According to HSE06-D3(BJ)//r²SCAN+rVV10, the reaction AsH3(g) → AsH2* + H* (dissociative adsorption) at two neighbouring rebonded atoms at a step's foot (bare Ge and bare Ge) on otherwise H-covered Si(001)-2×1 with rebonded SB steps (4.73 nm² cell) (remark: not checked against measurements) has a reactant adsorption energy (negative if bound) of -0.93 eV and a product energy referenced to the separated reactants of -2.33 eV.
According to RPBE, MAX-phase AlTi2N (remark: not checked against measurements) has a (ħω_p,a)² of 14.8 eV² and a squared Drude plasma frequency (ħω_p)² along c of 10.9 eV².
At the harmonic transition-state theory on rev-vdW-DF2 level, the reaction Ru(acac)3* → Ru(CH3C(O)CC(CH3)O)(acac)2* + H* on Al-terminated RuAl(100) (acac: acetylacetonate) (remark: this method missed its lab check on barriers; a much lower path may exist) shows a base-10 logarithm of the forward reaction rate constant in s⁻¹ at 200 °C of -7.6, a base-10 logarithm of the forward reaction rate constant in s⁻¹ at 300 °C of -4.4, a base-10 logarithm of the forward reaction rate constant in s⁻¹ at 400 °C of -2.1 and a log10 of the reactive sticking probability at 300 °C of 0.0.
According to r²SCAN+rVV10, the reaction MoO2Cl2 → MoO2Cl* + Cl* at a full inhibitor layer of trimethoxy(propyl)silane (bound by Si(nPr)(OMe)3 → SiC5H13O2* + CH2O* + ½ H2; 2.0 per nm²) on bare W(110) (1.48 nm² cell) (remark: not checked against measurements; the inhibitors move aside, over an unknown barrier) has an E(adsorbed products) − E(separated reactants) of -2.45 eV.
According to HSE06 on r²SCAN geometries, an O atom (neighbours Ga at 1.85 Å (which has 4 O), Zn at 2.00 Å (4 O), In at 2.11 Å (6 O); 2.42 Å from the defect) at interstitial H (charge 0; as H on metal; nearest metals Zn at 1.7 Å, In at 2.2 Å, Zn at 2.6 Å, Ga at 3.0 Å and Ga at 3.2 Å) in amorphous In-Ga-Zn oxide (In:Ga:Zn = 5:1:3) (remark: a learned potential made the glass; the structure isn't a minimum in HSE06; this form is never the stable one in HSE06) has an integrated s spin density within the atom's PAW sphere of 0.005 electrons and an on-site p spin magnetisation within the PAW radius of 0.105 electrons.
At the LAK on r²SCAN geometries level, an O atom (bonded to 5 Zn; 2.92 Å from the defect) at interstitial H (charge -1; as H on metal; nearest metals Zn at 1.6 Å, In at 2.1 Å, Zn at 2.6 Å, Zn at 3.2 Å and Zn at 3.2 Å) in amorphous oxide of In and Zn in the atomic ratio 1:5 (remark: such values missed their lab check; a learned potential made the glass; usually not the lowest form at this charge) shows a NQCC C_Q for ¹⁷O of 1.13 MHz.
At the B2GP-PLYP-D3(BJ)//ωB97X-D3(BJ) level, the gas-phase dissociative electron attachment e⁻ + WCl5(SMe2) → WCl4(SMe2) + Cl⁻ (remark: not checked against measurements) shows a thermodynamic threshold (T = 0 K) of -0.75 eV.
According to LAK on r²SCAN geometries, an O atom (bonded to 1 Ga and 3 Zn at 1.84 to 2.04 Å) in amorphous indium gallium zinc oxide with an atomic ratio of In:Ga:Zn = 1:3:6 (defect-free, quenched sample 1) (remark: such values missed their lab check; a learned potential made the glass) has a NQCC C_Q for ¹⁷O of -2.09 MHz.
At the r²SCAN+rVV10//rev-vdW-DF2 level, the surface dissociation step H2(ad) → 2 H(ad) on molybdenum(110) (remark: the same calculation in rev-vdW-DF2 missed its lab check; it probably has a faster way to split) shows an activation barrier relative to the adsorbed reactant of 0.05 eV and an E_TS relative to the gas-phase reactant of -0.45 eV.
At the r²SCAN+rVV10 level, the etch step H(g) → H (on the site's own Si), with the surface's Si-Si (the named bond) parted (the first reaction of H• near the Si-Si back bond of (*Si)2SiCl2; once the site has reacted with 1 Cl2) on Si(111) terminated with one Cl per outermost Si atom (1.15 nm² cell) (remark: this method missed its lab check on barriers; an adsorbed atom starts beneath the surface; another bond may react more easily; includes the strain of a crowded layer; semilocal DFT tends to lower or remove radicals' barriers; the path was followed in a higher electronic state) shows an activation energy from the adsorbed state of 0.12 eV, a saddle-point energy relative to the separated reactants of 0.06 eV and a maximum energy climb along the reaction path, from any state to a later one of 0.12 eV.
According to PBEsol, a 6-atom In cluster on graphene (lowest form found, unreacted with the surface) (remark: the same calculation in r2SCAN+rVV10 missed its lab check) has a per-atom dissociation energy of the supported cluster into isolated adatoms of 0.80 eV, a detachment energy of one atom to an isolated adatom of 1.68 eV, a binding energy per atom relative to free atoms (positive = bound) of 1.76 eV, a fragmentation energy, N → 4 + 2 atoms, both fragments adsorbed of 2.55 eV and a fragmentation energy, N → 3 + 3 atoms, both fragments adsorbed of 3.22 eV.
According to transition-state theory on ωB97M(2)//PBE0-D3(BJ), the gas-phase reaction SeCl2 + H2O → SeCl(OH) + HCl (remark: not checked against measurements; the barrier from the reactants' complex may be much higher) has a log10 of the pseudo-first-order rate constant in s⁻¹ at 100 Pa of co-reactant and 200 °C of -7.3, a log10 of the pseudo-first-order rate constant in s⁻¹ at 100 Pa of co-reactant and 300 °C of -5.6 and a log10 of the pseudo-first-order rate constant in s⁻¹ at 100 Pa of co-reactant and 400 °C of -4.4.